Computed values

r²SCAN predicts that rhombohedral Pd3B7O13Br [R3, rhombohedral] (remark: the magnetic order is undecided) has a largest local moment of 1.25 Bohr magnetons, a saturation magnetization of 0.15 T and a magnetic energy difference ΔE = E_other − EFM (lowest-energy other order) of -3.4 meV per magnetic atom. r²SCAN gives trigonal BaIr2O6 [P-31m, trigonal] a largest local moment of 0.40 Bohr magnetons, a saturation magnetization of 0.00 T and a magnetic energy difference ΔE = E_other − EFM (lowest-energy other order) of -13 meV per magnetic atom. r²SCAN+U+rVV10 gives monoclinic (H3O)Fe2O(AsF6)4F [Pm, monoclinic] a largest local moment of 3.77 Bohr magnetons, a saturation magnetization of 0.00 T and a magnetic energy difference ΔE = E_other − EFM (lowest-energy other order) of -172 meV per magnetic atom. r²SCAN predicts that CaYMnC2 [Pnma] has a largest local moment of 1.08 Bohr magnetons, a saturation magnetization of 0.00 T, a magnitude of the spin polarisation of the Fermi-level density of states of 0.00 % and a magnetic energy difference ΔE = E_other − EFM (lowest-energy other order) of -25 meV per magnetic atom. r²SCAN predicts that rhombohedral Ca5Fe6O14 [R-3, rhombohedral] has a largest local moment of 3.54 Bohr magnetons, a saturation magnetization of 0.00 T and a magnetic energy difference ΔE = E_other − EFM (lowest-energy other order) of -175 meV per magnetic atom. SCAN predicts that monoclinic Ti2IrO6 [P21/c, monoclinic] has a largest local moment of 0.30 Bohr magnetons, a saturation magnetization of 0.00 T and a magnetic energy difference ΔE = E_other − EFM (lowest-energy other order) of -25 meV per magnetic atom. r²SCAN+U gives triclinic Ge3MoO6 [P-1, triclinic] a largest local moment of 1.06 Bohr magnetons, a saturation magnetization of 0.00 T and a magnetic energy difference ΔE = E_other − EFM (lowest-energy other order) of -48 meV per magnetic atom. r²SCAN gives CaMoFe [P21/m] a largest local moment of 2.81 Bohr magnetons, a saturation magnetization of 0.00 T, a magnitude of the spin polarisation of the Fermi-level density of states of 0.00 % and a magnetic energy difference ΔE = E_other − EFM (lowest-energy other order) of -45 meV per magnetic atom. r²SCAN gives hexagonal V4ZnSi3 [P-6c2, hexagonal] a largest local moment of 1.05 Bohr magnetons, a saturation magnetization of 0.37 T, a magnitude of the spin polarisation of the Fermi-level density of states of 12 % and a magnetic energy difference ΔE = E_other − EFM (lowest-energy other order) of 4 meV per magnetic atom. r²SCAN gives Nb2Mn3Fe [P63/mmc] a largest local moment of 2.44 Bohr magnetons, a saturation magnetization of 0.00 T, a magnitude of the spin polarisation of the Fermi-level density of states of 0.00 % and a magnetic energy difference ΔE = E_other − EFM (lowest-energy other order) of -78.8 meV per magnetic atom. r²SCAN+rVV10 gives PtHfIrO6 [Pmn21] (remark: the magnetic order is undecided) a largest local moment of 0.26 Bohr magnetons, a saturation magnetization of 0.02 T, a magnitude of the spin polarisation of the Fermi-level density of states of 5 % and a magnetic energy difference ΔE = E_other − EFM (lowest-energy other order) of 1 meV per magnetic atom. r²SCAN gives NiTiSiO5 [Pnma] a largest local moment of 1.65 Bohr magnetons, a saturation magnetization of 0.00 T and a magnetic energy difference ΔE = E_other − EFM (lowest-energy other order) of -4 meV per magnetic atom.